{"formula": "YMg14Al", "sg": "Amm2", "xc": "DFT (r2SCAN)", "states at the Fermi level [per eV per atom]": 0.40}
{"formula": "Pd₄Pt₇In intermetallic", "sg": "#2", "xc": "DFT (r2SCAN)", "states at the Fermi level [per eV per atom]": 1.29}
{"formula": "barium zinc germanide BaZn₃Ge₂", "sg": "#12", "xc": "DFT (r2SCAN)", "states at the Fermi level [per eV per atom]": 0.20}
{"formula": "Zr3ZnAl3", "sg": "C2/m", "xc": "DFT (r2SCAN)", "states at the Fermi level [per eV per atom]": 0.54}
{"formula": "Ni₄Ga₃Al intermetallic", "sg": "#123", "xc": "DFT (r2SCAN)", "states at the Fermi level [per eV per atom]": 0.40}
{"formula": "Zn₂SiAs₃", "sg": "#44", "xc": "DFT (r2SCAN)", "states at the Fermi level [per eV per atom]": 0.19}
{"formula": "Co₃ZnAl₄ intermetallic", "sg": "#123", "xc": "DFT (r2SCAN)", "states at the Fermi level [per eV per atom]": 0.22}
{"formula": "HfTi₂Ni₃PdAs₄", "sg": "#6", "xc": "DFT (r2SCAN)", "states at the Fermi level [per eV per atom]": 0.17}
{"formula": "ScTiZn₂ intermetallic", "sg": "#123", "xc": "DFT (r2SCAN)", "states at the Fermi level [per eV per atom]": 0.46}
{"formula": "ScMg₂Zn₃ intermetallic", "sg": "#123", "xc": "DFT (r2SCAN)", "states at the Fermi level [per eV per atom]": 0.41}
{"formula": "palladium zinc antimonide Pd₁₅Zn₄Sb", "sg": "#123", "xc": "DFT (r2SCAN)", "states at the Fermi level [per eV per atom]": 0.88}
{"formula": "SrCaAu₂Zn₂ intermetallic", "sg": "#164", "xc": "DFT (r2SCAN)", "states at the Fermi level [per eV per atom]": 0.52}